compound & space group & system & functional & remark & result \\
\hline
OH-terminated amorphous Al$_2$O$_3$ (7.2 OH nm⁻²) & - & dicarbonyl(methylcyclopentadienyl)(nitrosyl)molybdenum adsorbed on a full inhibitor layer of acetic acid (bound by AcOH + OH* → C2H3O2* + H2O; 5.4 per nm²), less one molecule per cell,, simulation cell cross-section 1.11 nm² & transition-state theory on HSE06-D3(BJ)//r²SCAN+rVV10 & not checked against measurements; one patch of a glass that a learned potential made; the reference layer relaxed to a lower form; the slab has a lower form; with estimated vibrations & Arrhenius E$_{des}$ for intact molecular desorption at 250 °C 0.86 eV; log10 of the molecular desorption rate constant in s⁻¹ at 150 °C 7.7; log10 of the molecular desorption rate constant in s⁻¹ at 250 °C 9.6; log10 of the molecular desorption rate constant in s⁻¹ at 350 °C 10.9 \\
monoclinic ZrO2 & P21/c & C on O's site next to N on O's site, charge +1, on the O site with 3 Zr at 2.05 to 2.16 Å & r²SCAN & such values missed their lab check, which had only other elements & initial-state Zr 3d core-level shift ΔE$_B$ with respect to the perfect crystal for the atom at 2.0 Å from the defect centre -0.24 eV; initial-state Zr 3d core-level shift ΔE$_B$ with respect to the perfect crystal for the atom at 2.6 Å from the defect centre 0.14 eV; initial-state Zr 3d core-level shift ΔE$_B$ with respect to the perfect crystal for the atom at 2.7 Å from the defect centre 0.32 eV; initial-state Zr 3d core-level shift ΔE$_B$ with respect to the perfect crystal for the atom at 3.1 Å from the defect centre 0.20 eV; initial-state Zr 3d core-level shift ΔE$_B$ with respect to the perfect crystal for the atom at 3.7 Å from the defect centre 0.40 eV \\